Computed values

In experiments on ClF3 (solid, Pnma), the density is 2.53 g/cm³ (153 K).
Task: estimate the r²SCAN+rVV10 result for chlorine trifluoride [P1, No. 1].
Answer: density 2.47 g cm⁻³, energy relative to the most stable decomposition products 39 meV per atom and cohesion energy 1.69 eV/atom

Task: estimate the r²SCAN result for double perovskite strontium aluminum tantalate.
Answer: density 6.74 g cm⁻³, energy relative to the most stable decomposition products -60 meV per atom and cohesion energy 6.59 eV/atom

Q: What does r²SCAN+rVV10 give for CsLi4F5 [I41/amd]?
A: The density is 3.74 g cm⁻³ and the cohesion energy is 4.24 eV/atom.

Task: estimate the r²SCAN+rVV10 result for Zr3O4TeS [P4/nmm, No. 129].
Answer: density 6.20 g cm⁻³, energy relative to the most stable decomposition products 26 meV per atom and cohesion energy 6.88 eV/atom